Computed values

Formula & Space group & Case & Functional & Remark & Result \\
\hline
half-Heusler NbRhSn & - & - & PBEsol & without LO-TO splitting & ω_max(Γ) 225 1/cm \\
In6Al2O & Fm-3m & - & r2SCAN & without LO-TO splitting & ω_max(Γ) 195 1/cm \\
CaCuAl & P-6m2, No. 187 & - & r2SCAN & - & electronic DOS in a window of about ±0.2 eV centered on the Fermi energy 0.573 states/eV per atom; mean magnitude of the group velocity on the Fermi surface 6.728 10⁵ m/s; direction-averaged Drude plasma frequency 6.320 eV; free-carrier plasma energy in the ab plane 6.479 eV; ħω_p,c 5.989 eV; orientationally averaged ρλ figure of merit 9.855 10⁻¹⁶ Ω m² \\
LaPtSi2 & R-3m, No. 166 & - & PBEsol & without LO-TO splitting & ω_max(Γ) 316 1/cm \\
Zn2SnSiN4 & I-4 & +2% biaxial strain in the (001) plane, other dimensions held & r2SCAN & - & strain energy per atom 10.93 meV/atom; average of the two in-plane principal stresses (tension taken as positive) 7.123 GPa \\
hcp Mg & P63/mmc, No. 194 & -1.2% [11-20] uniaxial strain & PBEsol & - & electronic DOS in a window of about ±0.2 eV centered on the Fermi energy 0.404 states/eV per atom; mean magnitude of the group velocity on the Fermi surface 9.258 10⁵ m/s; direction-averaged Drude plasma frequency 7.713 eV; orientationally averaged ρλ figure of merit 9.594 10⁻¹⁶ Ω m²; strain energy per atom 0.742 meV/atom; stress along the uniaxial loading direction (positive for tension) -0.618 GPa \\
Pb4SSe2Te & P-4m2, No. 115 & - & GAM & - & ΔEf -0.31 eV atom⁻¹ \\
Ag6Ga & C2/m, No. 12 & - & r2SCAN+SOC & doubtful: it includes the strain energy of another functional's geometry & ΔEf 0.01 eV atom⁻¹ \\
CoAuCu & P3m1, No. 156 & ε_biax = +3% in the (11-20) plane & r2SCAN & - & a 2.756 Å; lattice parameter c 6.690 Å; calculated density 12.39 g/cm3; ⟨dNN⟩ 2.583 Å; shortest bond length from Cu to its first coordination sphere 2.551 Å; maximum first-shell bond length around copper 2.866 Å \\
Cs2H2FCl3 & Fmm2, No. 42 & +2.4% [100] uniaxial strain & r2SCAN & - & one-third of the trace of the high-frequency dielectric tensor 2.282; long-wavelength refractive index n∞ averaged over polarisation directions 1.511 \\
TaMoSi3C5 & R3m, No. 160 & - & PET-OMat-S (machine-learned potential) & - & lowest ω_opt(Γ) (< 0 if imaginary) 56.81 1/cm \\
TaSi4C4Sn & P3m1, No. 156 & - & LDA & - & atomic volume 12.6 Å³/atom \\
Li2MgZnAs2 & P-4m2 & - & PBEsol & - & conduction-band effective mass 0.51 m₀ \\
MgCoNi2C & P4/mmm & - & PBEsol & - & atomic volume 10.6 Å³/atom \\
rhombohedral BaBiO3 & - & - & AM05 & - & electronic DOS in a window of about ±0.4 eV centered on the Fermi energy 0.121 states/eV per atom \\
MgMnPt2 & Pmmm, No. 47 & - & HSE12 & - & theoretical band-gap energy 0.00 eV \\